First-principles data

* TiSiC2 (P6_3mc), biaxially strained by -1% in the (0001) plane: PET-OMAD-S (machine-learned potential) strain energy Es 2.415 meV per atom, mean in-plane normal stress in the tension-positive convention -3.434 GPa
* LiFeN (P6_3mc), uniaxially strained by +0.75% along [0001]: MACE-MPA-0 (machine-learned potential) (remark: doubtful: it relaxed to a cell whose proportions differ from the given one's by over 8%) strain energy Es 0.180 meV per atom, uniaxial stress (+ tensile, − compressive) 0.735 GPa
* ordered Sn0.5Ge0.25Si0.25 (Pmm2), biaxially strained by +1% in the (001) plane: DFT-PBE strain energy Es 1.525 meV per atom, mean in-plane normal stress in the tension-positive convention 0.824 GPa
* Li2RhGa (F-43m), +3% biaxial strain in the (001) plane, other dimensions held: PET-OMat-S (machine-learned potential) strain energy Es 12.44 meV per atom, mean in-plane normal stress in the tension-positive convention 4.613 GPa
* ordered Mg0.5Zn0.5O (R-3m), +1.2% shear deformation between [11-20] and [1-100]: rigid-ion Morse (force field) strain energy Es 0.450 meV per atom, σ_shear 1.292 GPa
* CsW3O9 (P6/mmm), uniaxially strained by -0.5% along [0001]: SevenNet-l3i5 (machine-learned potential) strain energy Es 0.552 meV per atom, uniaxial stress (+ tensile, − compressive) -2.410 GPa
* PbRe2O6 (R-3m), uniaxially strained by -1.2% along [0001]: PET-MAD-S 1.6 (machine-learned potential) strain energy Es 2.383 meV per atom, uniaxial stress (+ tensile, − compressive) -4.765 GPa
* MnFeCo2Ni4 (Pmm2), uniaxial [100] strain of +2%, laterally clamped: MACE-MPA-0 (machine-learned potential) strain energy Es 3.216 meV per atom, uniaxial stress (+ tensile, − compressive) 4.583 GPa
* ordered CdS0.25Se0.25Te0.5 (P3m1), biaxially strained by -1.5% in the (0001) plane: MACE-MPA-0 (machine-learned potential) strain energy Es 3.238 meV per atom, mean in-plane normal stress in the tension-positive convention -1.079 GPa
* TiO2-II, uniaxially strained by -0.5% along [001]: DFT (LDA) strain energy Es 0.250 meV per atom, uniaxial stress (+ tensile, − compressive) -1.338 GPa
* BaSrHfSnO6 (Pmmm), +1.6% uniaxial strain along [010]: r2SCAN+SOC strain energy Es 2.777 meV per atom, uniaxial stress (+ tensile, − compressive) 3.972 GPa
* ordered Cd0.5Zn0.5S0.5Se0.5 (P3m1), biaxially strained by +0.5% in the (0001) plane: DFT-PBEsol strain energy Es 0.374 meV per atom, mean in-plane normal stress in the tension-positive convention 0.499 GPa
* ZrN (P63/mmc), +1.5% uniaxial strain along [11-20], other dimensions held: CHGNet 0.3.0 (machine-learned potential) strain energy Es 2.503 meV per atom, uniaxial stress (+ tensile, − compressive) 3.986 GPa
* NbMoN2 (P-3m1), -3% uniaxial strain along [0001]: PET-OMAD-S (machine-learned potential) strain energy Es 17.90 meV per atom, uniaxial stress (+ tensile, − compressive) -18.51 GPa
* ordered CdS0.5Se0.5 (I2_12_12_1), biaxially strained by +1% in the (001) plane: Stillinger-Weber (force field) strain energy Es 1.662 meV per atom, mean in-plane normal stress in the tension-positive convention 1.012 GPa
* PtSn4 (Ccce), -1.2% biaxial strain in the (001) plane: PET-MAD-S 1.6 (machine-learned potential) strain energy Es 2.409 meV per atom, mean in-plane normal stress in the tension-positive convention -1.377 GPa
* ReNCl4 (I4), uniaxially strained by +2.4% along [001]: r2SCAN+rVV10 strain energy Es 1.807 meV per atom, uniaxial stress (+ tensile, − compressive) 1.059 GPa
* Cu2NiTi3S8 (R-3m), +0.8% biaxial strain in the (0001) plane: CHGNet 0.3.0 (machine-learned potential) strain energy Es 0.618 meV per atom, mean in-plane normal stress in the tension-positive convention 0.693 GPa
* GaAlNAs (P3m1), uniaxially strained by +3% along [1-100]: PET-OMat-S (machine-learned potential) strain energy Es 4.488 meV per atom, uniaxial stress (+ tensile, − compressive) 2.585 GPa
* WMo2S6 (Cm), +3% biaxial strain parallel to (001), zero out-of-plane strain: PET-MAD-S 1.6+D3(BJ) (machine-learned potential) strain energy Es 28.72 meV per atom, mean in-plane normal stress in the tension-positive convention 7.904 GPa
* LiMg14SbO16 (P4/mmm), +1.5% biaxial strain in the (110) plane: PET-OMAD-S (machine-learned potential) strain energy Es 4.463 meV per atom, mean in-plane normal stress in the tension-positive convention 4.746 GPa
* Ti5C2N3 (I4/mmm), biaxially strained by +0.5% in the (110) plane: PET-MAD-S 1.6 (machine-learned potential) strain energy Es 0.900 meV per atom, mean in-plane normal stress in the tension-positive convention 2.926 GPa
* ordered Sc0.5In0.5N (R-3m), biaxially strained by -2% in the (0001) plane: DFT-PBE strain energy Es 13.34 meV per atom, mean in-plane normal stress in the tension-positive convention -8.957 GPa
* NiCr2O4 (Fd-3m), biaxially strained by +1.5% in the (001) plane: rigid-ion Morse (force field) strain energy Es 3.322 meV per atom, mean in-plane normal stress in the tension-positive convention 3.328 GPa
* ordered Mg0.25Cd0.25Zn0.5S (P3m1), uniaxially strained by -1% along [0001]: PET-OMAD-S (machine-learned potential) strain energy Es 0.586 meV per atom, uniaxial stress (+ tensile, − compressive) -0.874 GPa
* ordered ScTa0.5Nb0.5O4 (P2), uniaxially strained by -2.25% along [001]: SevenNet-0 (machine-learned potential) strain energy Es 3.637 meV per atom, uniaxial stress (+ tensile, − compressive) -4.223 GPa
* SiC2 (P-3m1), biaxially strained by +0.5% in the (0001) plane: DFT-r2SCAN strain energy Es 0.722 meV per atom, mean in-plane normal stress in the tension-positive convention 2.926 GPa
* ordered Sn0.5Ge0.5 (P6_3mc), uniaxially strained by +1.6% along [11-20]: DFT-r2SCAN strain energy Es 2.164 meV per atom, uniaxial stress (+ tensile, − compressive) 1.492 GPa
* ordered LiCd0.5Zn0.5F3 (R3), uniaxially strained by +2.4% along [11-20]: DFT-PBEsol strain energy Es 1.268 meV per atom, uniaxial stress (+ tensile, − compressive) 1.862 GPa
* ordered Si0.5Ge0.5 (P-6m2), uniaxially strained by -0.8% along [11-20]: PET-OMat-S (machine-learned potential) strain energy Es 0.636 meV per atom, uniaxial stress (+ tensile, − compressive) -1.105 GPa
* Fe2Pt3Ni (P2/m), +1.5% shear strain between [001] and [010]: MACE-MPA-0 (machine-learned potential) strain energy Es 0.776 meV per atom, σ_shear 1.192 GPa
* Fe2CoNi (P4/mmm), uniaxially strained by -2.25% along [100]: r2SCAN+rVV10 (remark: doubtful: it includes the strain energy of another functional's geometry) strain energy Es 14.84 meV per atom